Calculations on the band of the Hf-N stretch of NH2 bonded to Hf (mixed with the motion of the slab's own bonds; one mode per cell) at the reacting site after the step O-HfCl3* + NH3 → O-HfCl2(NH2)* + HCl (earlier: HfCl4 binds at O-H and loses Cl as HCl) on α-cristobalite SiO2(101) with 4.9 single silanols per nm² (1.6 nm² cell) with r2SCAN+rVV10 (remark: not checked against measurements; the product may have lower forms; less sure, as it couples to atoms that were held) yield an IR intensity per cell with the field normal to the surface of 5.3 km/mol.